Crystal  Symmetry  System  Method  Remark  Result
hexagonal GaN  -  point defect Se_N  HSE06 + a hydrogenic model with r2SCAN's band mass  the host's gap may be too narrow; this method missed its lab check  transition level above valence band (+1/0) 3.19 eV; transition level below conduction band (+1/0) 0.03 eV
aluminum-doped HfO2 in the polar Pca2_1 phase, Al on 6.25% of cation sites with compensating V_O on 1.56% of O sites  -  (001) film at +1% biaxial strain, one quasi-random Hf30Al2O63 cell  r2SCAN  not checked against measurements  mean static permittivity (at fixed strain) 24.1; static permittivity normal to the film (at fixed strain) 26.0; mean optical permittivity 4.59; static permittivity along the long axis a (at fixed strain) 19.6; static permittivity along b (at fixed strain) 26.6; static permittivity along the polar axis c (at fixed strain) 26.0
Si(100)-(2×1), with one Cl on each dimer atom, after replacing 0.8 Cl per nm² by F  -  reaction Cl(surface) + HF(g) → F(surface) + HCl(g), 1.18 nm² cell  RPBE//r2SCAN+rVV10  r2SCAN+rVV10 missed its lab check on metals  mean reaction energy (from zero up to this coverage) -0.28 eV
CH3-terminated amorphous SiO2 (4.1 Si-CH3 nm⁻²)  -  N atom (in a molecule with no bond to the surface; bonded to 2 C and Hf; one of 3 alike) of intact adsorbed HfCp(NMe2)3, coverage 0.69 per nm²  PBEsol ΔSCF on r2SCAN+rVV10 geometries  its lab check passed, but had no case like this; one small patch, and a learned potential made the glass  core-level N 1s binding energy (from the vacuum level of the adsorbate-free surface, calibrated to one measured line) 402.26 eV
monoclinic HfO2  P21/c  Al on Hf's site next to interstitial F, charge -1, spin 1/2, about C1 symmetry, nucleus: Hf with 7 O at 2.08 to 2.28 Å and 1 F at 2.12 Å, 2.19 Å from the atom with the most spin  PBEsol on HSE06 geometries  this charge is never the stable one; the isotropic part lacks core polarization  isotropic ¹⁷⁷Hf hyperfine coupling a -16.8 MHz; axial ¹⁷⁷Hf hyperfine coupling b (A∥ = a + 2b) -0.72 MHz
AsH3/r-SnO2(110) (clean)  -  coverage 0.78 per nm², reacted: split into AsH2 (on O) and H (on O), 1 As-H bond opened  r2SCAN+rVV10  not checked against measurements; electrons probably enter the slab's conduction band, so it's sensitive to the cell and method; depends on the slab's thickness; other products may be lower  reactive adsorption energy from the gas (negative if exothermic) -1.82 eV
amorphous Si3N4 with 4.3 NH2 and 4.3 NH per nm²  -  reaction [C11H19O2]* + Ru(tmm)(CO)3 → [C11H19O2]Ru(tmm)(CO)2* + CO (Ru(tmm)(CO)3 = tricarbonyl(trimethylenemethane)ruthenium) at a full inhibitor layer of 2,2,6,6-tetramethyl-3,5-heptanedione (enol) (bound by Hthd + NH2* → C11H19O2* + NH3; 1.7 per nm²), 1.16 nm² cell  r2SCAN+rVV10  an unconfirmed saddle; one patch of a glass that a learned potential made; the slab has a lower form  Bader charge of the reacting O atom at the transition state -1.20 e; Bader charge of the reacting Ru atom at the transition state 0.88 e; Bader charge of the reacting C atom at the transition state 1.17 e
a-Al2O3 functionalized with OH at 7.2 groups/nm²  -  -  r2SCAN on r2SCAN+rVV10 geometries  one small patch, and a learned potential made the glass; the surface is metastable, as it has a lower form  electronic dielectric constant (in the middle of a thin slab, along its normal) 2.8
clean C54-TiSi2(001)  -  reaction SiMe3(NMe2) → C5H14NSi* + H* (by C-H scission; SiMe3(NMe2) = (dimethylamino)trimethylsilane), 1.57 nm² cell, gas at 10 Pa  transition-state theory on r2SCAN+rVV10  this method missed its lab check on sticking probabilities; other bonds change too; the slab has a lower form  log10 of the reverse rate constant in s⁻¹ (250 °C) 11.4
R3m InGaZnO4 with Hf substituted for 4% of the Ga atoms (4.9×10²⁰ cm⁻³)  -  crystal with Ga and Zn in separate layers, periodic array of neutral dopants, at the undoped r2SCAN lattice, no spin-orbit coupling  TASK on r2SCAN geometries  the same calculation in HSE06 missed its lab check  rise of the absorption edge (undoped host with as many electrons in rigid bands) 0.721 eV; optical effective mass (undoped host with as many electrons in rigid bands) 0.369 m_e; unscreened plasma energy (undoped host with as many electrons in rigid bands) 1.35 eV
gas-phase dissociation Ir(iPr-amd) → Ir + iPr-amd  -  iPr-amd: N,N'-diisopropylacetamidinato  ωB97M-V//ωB97X-D3(BJ)  not checked against measurements; includes a large, rough spin-orbit shift  bond dissociation energy at 0 K 3.09 eV
β-Ga2O3  C2/m  interstitial O next to interstitial O, charge +1, spin 1/2, about C1 symmetry, nucleus: O with 1 O at 1.31 Å and 2 Ga at 2.03 to 2.08 Å, 1.31 Å from the atom with the most spin  HSE06  this charge is never the stable one  net p spin on the atom (in its PAW sphere) 0.334 electrons